Simulation summary

Crystal & Symmetry & System & Theory & Remark & Result \\
\hline
Co2Ge (dicobalt germanide) & Pnma & - & r2SCAN & - & N(E) within ~0.4 eV of EF 0.735 states/eV per atom; spin polarization near the Fermi level -44.40 %; largest local magnetic moment (spin contribution) 1.198 μB \\
Sb (elemental antimony) & Cmce & - & LAK & - & N(E) within ~0.4 eV of EF 0.184 states/eV per atom \\
Ba2LaAl3O9 & P-3m1 & - & revPBE & doubtful & N(E) within ~0.4 eV of EF 0.546 states/eV per atom \\
Hf4ZrNbN6 & P3m1 & +3% biaxial strain in the (0001) plane, other dimensions held & PBE & - & N(E) within ~0.4 eV of EF 0.349 states/eV per atom; E(ε) − E(0) 36.41 meV per atom; average in-plane stress (σxx + σyy)/2 (tensile > 0) 15.83 GPa \\
Ru8CuAl7 & I4/mmm & +1.5% biaxial strain in the (001) plane & PBEsol & - & N(E) within ~0.4 eV of EF 0.849 states/eV per atom; E(ε) − E(0) 5.870 meV per atom; average in-plane stress (σxx + σyy)/2 (tensile > 0) 4.726 GPa \\
BaVO2S & Pmm2 & spins ferromagnetic & r²SCAN+rVV10 & - & N(E) within ~0.4 eV of EF 0.275 states/eV per atom; spin polarization near the Fermi level 93.86 %; largest local magnetic moment (spin contribution) 0.999 μB \\
CrTiVN3 & P-3m1 & on the lattice of CrTiNbN3 & PBEsol & - & N(E) within ~0.4 eV of EF 0.642 states/eV per atom; spin polarization near the Fermi level -2.11 %; largest local magnetic moment (spin contribution) 2.268 μB \\
ZrTiN2 & C2/m & - & PBEsol & - & N(E) within ~0.4 eV of EF 0.399 states/eV per atom \\
Ta4O5S5 & P-1 & - & PBEsol & - & N(E) within ~0.4 eV of EF 0.182 states/eV per atom \\
Ni3S4 & Fd-3m & +3% uniaxial strain along [111], other dimensions held & PBEsol & - & N(E) within ~0.4 eV of EF 0.624 states/eV per atom; E(ε) − E(0) 7.883 meV per atom; uniaxial normal stress (compression negative) 5.590 GPa \\
PdPt2Co3O6 & C2/m & - & WC & doubtful & N(E) within ~0.4 eV of EF 0.286 states/eV per atom \\
Hf5Zr2C7 & C2/m & - & MS2 & - & N(E) within ~0.4 eV of EF 0.138 states/eV per atom \\
Pd3Bi2Se2 & C2/m & +2% biaxial strain in the (010) plane & PBEsol & - & N(E) within ~0.4 eV of EF 0.330 states/eV per atom; E(ε) − E(0) 4.654 meV per atom; average in-plane stress (σxx + σyy)/2 (tensile > 0) 1.790 GPa \\
W3Mo2Si10 & C2/m & - & revTPSS & - & N(E) within ~0.4 eV of EF 0.118 states/eV per atom \\
CoNi3Si8 & Cmmm & - & PBE & - & N(E) within ~0.4 eV of EF 0.215 states/eV per atom \\
Nb2Mo2SSe7 & P3m1 & - & PBE+D3(BJ) & doubtful & N(E) within ~0.4 eV of EF 0.385 states/eV per atom \\